First-principles data

ωB97M-V/SMD//B3LYP-D4 predicts that the aqueous cleavage of the Si-O bond of Si(OH)2-O in the ring Si(OH)2O(Si(OH)2O)2 (a cluster model of strained SiO2) by OH⁻ (3 further explicit waters, etchant at 1 mol/L, an alternative to the lowest path found, associative path) (remark: this method missed its lab check) has a ΔG‡ at 25 °C (maximum rise in G from the reactants or any prior minimum) of 61.0 kJ/mol. ωB97M-V/SMD//B3LYP-D4 gives the aqueous cleavage of the Si-O bond of Si(OH)3-OSn(OH)3 (a cluster model of a silicate of Sn) by OH⁻ (3 further explicit waters, etchant at 1 mol/L, an alternative to the lowest path found, associative path) (remark: this method missed its lab check; the metal has fewer neighbors than in many solids, so may react far more easily than its film; the metal may hold too few waters; forms with a further bridge, which can be much lower, were left out) a ΔG‡ at 25 °C (maximum rise in G from the reactants or any prior minimum) of 104.5 kJ/mol. r2SCAN-D4/SMD//B3LYP-D4 gives H2SO4-assisted hydrolysis of the Si–O bond in the SiO2 cluster model Si(OH)3-OSiH3 in aqueous solution (3 further explicit waters, etchant at 1 mol/L, its parts already together, associative path) (remark: this method missed its lab check) a ΔG‡ at 25 °C (maximum rise in G from the reactants or any prior minimum) of 70.0 kJ/mol and a log10(k_Eyring/s⁻¹) per bond at 25 °C with 1 mol/L pre-associated etchant of 0.5. PBE0-D3(BJ)/SMD//B3LYP-D4 predicts that F⁻-promoted aqueous Si-Si hydrolysis in Si(SiH3)2(OH)-SiH3 (Si cluster model) (3 further explicit waters, etchant at 1 mol/L, direct path with no adduct) (remark: this method missed its lab check) has a ΔG‡ at 25 °C (maximum rise in G from the reactants or any prior minimum) of 87.5 kJ/mol and a decadic logarithm of the Eyring–Polanyi rate per bond in s⁻¹ at 25 °C with etchant at 1 mol dm⁻³ of -2.5. PBE0-D3(BJ)/SMD//B3LYP-D4 gives the aqueous cleavage of the Si-O bond of Si(OH)2-O in the ring Si(OH)2O(Si(OH)2O)2 (a cluster model of strained SiO2) by water (helped by H3PO4) (3 further explicit waters, etchant at 1 mol/L, an alternative to the lowest path found, direct path with no adduct) (remark: this method missed its lab check) a ΔG‡ at 25 °C (maximum rise in G from the reactants or any prior minimum) of 81.9 kJ/mol. ωB97M-V/C-PCM//B3LYP-D4 gives the splitting of the Si–F bond in Si(SiH3)3–F (a cluster mimicking Si after halogen-based etching) by molecular water under aqueous conditions (6 further explicit waters, in pure water, associative path) (remark: this method missed its lab check) a ΔG‡ at 25 °C (maximum rise in G from the reactants or any prior minimum) of 70.6 kJ/mol and a log10 of the reaction rate per bond in 1/s from the Eyring equation for pure water at 25 °C of 0.4. ωB97M-V/C-PCM//B3LYP-D4 predicts that the aqueous cleavage of the Si-N bond of Si(NH2)2(OH)-NH2 (a cluster model of silicon nitride) by water (helped by H3PO4) (3 further explicit waters, etchant at 1 mol/L, an alternative to the lowest path found, associative path) (remark: this method missed its lab check; ωB97M-V's Si-N barriers are far below those from measured etch rates) has a ΔG‡ at 25 °C (maximum rise in G from the reactants or any prior minimum) of 31.9 kJ/mol. DLPNO-CCSD(T)/CBS//B3LYP-D4 plus ωB97M-V/SMD solvation gives the aqueous cleavage of the Si-Si bond of SiH2-SiH2 in the ring SiH2(SiH2)3 (a cluster model of amorphous silicon) by OH⁻ (3 further explicit waters, etchant at 1 mol/L, direct path with no adduct) (remark: this method missed its lab check) a ΔG‡ at 25 °C (maximum rise in G from the reactants or any prior minimum) of 57.4 kJ/mol and a decadic logarithm of the Eyring–Polanyi rate per bond in s⁻¹ at 25 °C with etchant at 1 mol dm⁻³ of 2.7. LC-ωPBE-D3(BJ)/SMD//B3LYP-D4 predicts that Ge-Si bond breaking by F⁻(aq) in SiGe modeled as a Ge(SiH3)(OH)2-SiH3 cluster (3 further explicit waters, etchant at 1 mol/L, associative path) (remark: this method missed its lab check; ωB97M-V's barriers for Ge and SiGe are far above those from measured etch rates) has a ΔG‡ at 25 °C (maximum rise in G from the reactants or any prior minimum) of 141.6 kJ/mol and a decadic logarithm of the Eyring–Polanyi rate per bond in s⁻¹ at 25 °C with etchant at 1 mol dm⁻³ of -12.0. r2SCAN-D4/SMD//B3LYP-D4 gives the oxidation of the Ge–Ge bond in the Ge model cluster Ge(GeH3)(OH)2-GeH3 by aqueous Cl2 (3 further explicit waters, etchant at 1 mol/L, one-step oxidation) (remark: this method missed its lab check; ωB97M-V's barriers for Ge and SiGe are far above those from measured etch rates) a ΔG‡ at 25 °C (maximum rise in G from the reactants or any prior minimum) of 46.1 kJ/mol and a decadic logarithm of the Eyring–Polanyi rate per bond in s⁻¹ at 25 °C with etchant at 1 mol dm⁻³ of 4.7. r2SCAN-D4/SMD//B3LYP-D4 predicts that the aqueous cleavage of the Si-O bond of Si(OH)3-OH by acid hydrolysis with H3O⁺ (3 further explicit waters, etchant at 1 mol/L, an alternative to the lowest path found, associative path) (remark: this method missed its lab check; probably too high, as the hydronium must stay beside the bond) has a ΔG‡ at 25 °C (maximum rise in G from the reactants or any prior minimum) of 67.0 kJ/mol. PBE0-D3(BJ)/SMD//B3LYP-D4 gives the aqueous cleavage of the Si-F bond of Si(OSiH3)3-F (a cluster model of fluorinated SiO2) by water (helped by H3PO4) (3 further explicit waters, etchant at 1 mol/L, associative path) (remark: this method missed its lab check) a ΔG‡ at 25 °C (maximum rise in G from the reactants or any prior minimum) of 71.7 kJ/mol and a decadic logarithm of the Eyring–Polanyi rate per bond in s⁻¹ at 25 °C with etchant at 1 mol dm⁻³ of 0.2.